DFT results

Compound  Symmetry  System  Method  Remark  Effective carrier density derived from the magnitude of the averaged Hall coefficient at 295 K [×10²² cm⁻³]  Hall mobility per nm of mean free path at 295 K [cm²/(V s)]
C16 copper dialuminide  -  r2SCAN structure  r²SCAN + Boltzmann transport with a constant mean free path  this method missed its lab check; the bands' parts of the mean Hall coefficient nearly cancel, so unequal scattering could change even its sign  10.4  0.766
TiBe12  I4/mmm  r2SCAN structure  HSE06 + Boltzmann transport with a constant mean free path  the same calculation in r2SCAN missed its lab check; so anisotropic that a polycrystal's value can lie far from the mean  2.03  2.47
rhombohedral Ti₃Ni₄  R3̄  r2SCAN structure  HSE06 + Boltzmann transport with a constant mean free path  the same calculation in r2SCAN missed its lab check  2.05  1.75
hexagonal La₃ZrSb₅  P6₃/mcm  r2SCAN structure  LAK + Boltzmann transport with a constant mean free path  the same calculation in r2SCAN missed its lab check; without dispersion, so weakly bound layers or chains may lie too far apart; may not be converged; so anisotropic that a polycrystal's value can lie far from the mean  0.874  2.07
tetragonal Sr₄In₂N  I4₁/amd  r2SCAN structure  r²SCAN + spin-orbit coupling + Boltzmann transport with a constant mean free path  the same calculation in r2SCAN missed its lab check; so anisotropic that a polycrystal's value can lie far from the mean  0.459  3.24
Td-niobium iridium tetratelluride  -  r2SCAN structure, axes a < b < c  r²SCAN + Boltzmann transport with a constant mean free path  this method missed its lab check; without dispersion, so weakly bound layers or chains may lie too far apart; its Fermi surface is small, so slight doping could change this greatly; the bands' parts of the mean Hall coefficient nearly cancel, so unequal scattering could change even its sign; so anisotropic that a polycrystal's value can lie far from the mean  0.222  1.67
tetragonal Ca₅Hg₃  I4/mcm  r2SCAN structure  r²SCAN + Boltzmann transport with a constant mean free path  this method missed its lab check; the bands' parts of the mean Hall coefficient nearly cancel, so unequal scattering could change even its sign  2.80  1.01
cubic Pd₃Pb  Pm3̄m  r2SCAN structure  r²SCAN + spin-orbit coupling + Boltzmann transport with a constant mean free path  the same calculation in r2SCAN missed its lab check  0.0763  10.4
monoclinic Ir₄Si₅  P2₁/m  r2SCAN structure, axes b < a < c  PBEsol + Boltzmann transport with a constant mean free path  the same calculation in r2SCAN missed its lab check; so anisotropic that a polycrystal's value can lie far from the mean  1.81  1.20
ε-TiH2  I4/mmm  r2SCAN structure  PBEsol + Boltzmann transport with a constant mean free path  the same calculation in r2SCAN missed its lab check  2.67  1.59
Ni2TaGa  Fm-3m  r2SCAN structure  HSE06 + Boltzmann transport with a constant mean free path  the same calculation in r2SCAN missed its lab check; the lattice has imaginary phonons at 295 K in one or more functionals  1.90  2.44
orthorhombic ZrPd  Cmcm  r2SCAN structure, axes a < c < b  LAK + Boltzmann transport with a constant mean free path  the same calculation in r2SCAN missed its lab check; the lattice has imaginary phonons at 295 K in one or more functionals  2.71  1.29
B2 CuZn  -  r2SCAN structure  PBEsol + Boltzmann transport with a constant mean free path  the same calculation in r2SCAN missed its lab check  14.4  0.610
tetragonal Na₂PdH₂  I4/mmm  r2SCAN structure  r²SCAN + Boltzmann transport with a constant mean free path  this method missed its lab check; so anisotropic that a polycrystal's value can lie far from the mean  0.0698  10.7
orthorhombic CaRhIn₄  Pmma  r2SCAN structure, axes b < c < a  LAK + Boltzmann transport with a constant mean free path  the same calculation in r2SCAN missed its lab check  0.933  2.29
cubic LuNi₄Sn  F4̄3m  r2SCAN structure  HSE06 + Boltzmann transport with a constant mean free path  the same calculation in r2SCAN missed its lab check  3.06  1.34